Q: What does r2SCAN give for LaRuH5 (space group P21/m)?
A: The mean atomic volume is 9.5 Å³ per atom.

Task: estimate the r2SCAN result for BiO12Pa3Rb4 (space group Im-3m).
Answer: mean atomic volume 16.4 Å³ per atom